DFT results

[r²SCAN molecular dynamics] (111)-oriented aluminum with 7.3 × 10¹⁴ oxygen atoms/cm² added to its bare surface, recoil ejection of O from the surface, single recoil event of 10.56 eV, outermost O knocked outward at 0° to the surface normal, 3 O-Al bonds to the substrate, 0.83 nm² supercell at 0 K: site-projected magnetic moment of the O (atomic spheres) at 57.34 fs = 1.26 Bohr magnetons, site-projected magnetic moment of the O (atomic spheres) at 72.28 fs = 1.29 Bohr magnetons, site-projected magnetic moment of the O (atomic spheres) at 88.89 fs = 1.31 Bohr magnetons
[r²SCAN molecular dynamics] clean (100) surface of MgO, recoil ejection of O from the surface, outermost O held by 5 O-Mg bonds to the surface, knocked at 50° to the outward normal with a random open azimuth, 13.41 eV recoil, single trajectory, 1.41 nm² slab cell, 0 K: site-projected magnetic moment of the O (atomic spheres) at 6.56 fs = 0.00 Bohr magnetons, site-projected magnetic moment of the O (atomic spheres) at 13.24 fs = 0.00 Bohr magnetons, site-projected magnetic moment of the O (atomic spheres) at 19.88 fs = 0.53 Bohr magnetons, site-projected magnetic moment of the O (atomic spheres) at 26.22 fs = 0.66 Bohr magnetons, site-projected magnetic moment of the O (atomic spheres) at 34.51 fs = 0.72 Bohr magnetons, site-projected magnetic moment of the O (atomic spheres) at 43.84 fs = 0.93 Bohr magnetons
[r²SCAN molecular dynamics] initially clean TiN(100) with 8.4 O atoms added per nm², recoil ejection of O from the surface, single recoil event of 11.04 eV, outermost O knocked outward at 0° to the surface normal, 2 O-Ti bonds to the substrate, 0.71 nm² supercell at 0 K: site-projected magnetic moment of the O (atomic spheres) at 4.76 fs = 0.00 Bohr magnetons, site-projected magnetic moment of the O (atomic spheres) at 10.06 fs = 0.00 Bohr magnetons, site-projected magnetic moment of the O (atomic spheres) at 15.3 fs = 0.83 Bohr magnetons, site-projected magnetic moment of the O (atomic spheres) at 22.61 fs = 0.95 Bohr magnetons, site-projected magnetic moment of the O (atomic spheres) at 31.05 fs = 1.12 Bohr magnetons, site-projected magnetic moment of the O (atomic spheres) at 40.64 fs = 1.20 Bohr magnetons
[r²SCAN molecular dynamics] pristine monoclinic HfO₂(1̄11), recoil ejection of O from the surface, 13.7 eV O recoil perpendicular to and away from the surface, site 1.94 Å below the outermost atom, 4 O–Hf surface bonds, cell area 1.31 nm², 0 K, one run: site-projected magnetic moment of the O (atomic spheres) at 4.26 fs = 0.00 Bohr magnetons, site-projected magnetic moment of the O (atomic spheres) at 8.87 fs = 0.00 Bohr magnetons, site-projected magnetic moment of the O (atomic spheres) at 13.15 fs = 0.00 Bohr magnetons, site-projected magnetic moment of the O (atomic spheres) at 19.19 fs = 0.77 Bohr magnetons, site-projected magnetic moment of the O (atomic spheres) at 26.17 fs = 0.89 Bohr magnetons, site-projected magnetic moment of the O (atomic spheres) at 32.69 fs = 0.96 Bohr magnetons